crystal	space group	functional	remark	E_form [eV atom⁻¹]	experiment
LiGdO2	Pnma	DFT (r2SCAN)	doubtful: it includes the strain energy of another functional's geometry	-3.12	-
Y3NiIn2Ga3	P-62m	r²SCAN+rVV10	-	-0.63	-
CuCd2AlS4	I-4	DFT (r2SCAN)	-	-0.88	-
Fe5As4	Imm2	PET-OMat-S (machine-learned potential)	-	-0.12	-
Pd3Tl2Se2	R-3m	DFT-LDA	doubtful: it includes the strain energy of another functional's geometry	-0.32	-
Hf4AuGeN2	P-6m2	DFT (r2SCAN)	-	-1.19	-
scheelite-type calcium molybdate	-	LAK	doubtful: it includes the strain energy of another functional's geometry	-2.89	formation enthalpy = -369.5 kcal/mol (298 K)
KPbF2Br	Cmcm	hybrid DFT (HSE06)	-	-2.23	-
La2PdZn	P21/m	MS-PBEl	doubtful: it includes the strain energy of another functional's geometry	-0.55	-
Ni6Zn2Ge	P-62m	DFT (r2SCAN)	-	-0.12	-
Y2Cu6Al	P-3m1	BLYP	doubtful: it includes the strain energy of another functional's geometry	-0.28	-
InAlSeS	Cm	hybrid DFT (HSE06)	doubtful: it includes the strain energy of another functional's geometry	-0.83	-
Au3Ag	I4/mmm	hybrid DFT (HSE06)	doubtful: it includes the strain energy of another functional's geometry	-0.04	-
Ge2Bi2Se5	Cm	DFT-LDA	-	-0.26	-
In2AlPSb2	Pm	BLYP	doubtful: it includes the strain energy of another functional's geometry	-0.25	-
Zr2VAuN	P4/mmm	DFT (r2SCAN)	-	-0.99	-
Co2Cu5	C2/m	PET-OMat-S (machine-learned potential)	-	0.08	-
SrScAgSeTe2	Cmcm	DFT (r2SCAN)	-	-1.39	-
Pt2NiAg	R-3m	PET-OMat-S (machine-learned potential)	-	-0.05	-
TiMnSb	P63/mmc	PET-OMat-S (machine-learned potential)	-	-0.21	-
Fr4K2I5Cl	P-3m1	hybrid DFT (HSE06)	-	-1.71	-
TaRu3Si2	P4/mmm	PET-OMat-S (machine-learned potential)	-	-0.54	-
Fe5Ga2Al	I4/mmm	DFT (PBEsol)	-	-0.16	-
Cs2SnBr2Cl2I2	Fmmm	SCAN+rVV10	doubtful: it includes the strain energy of another functional's geometry	-1.55	-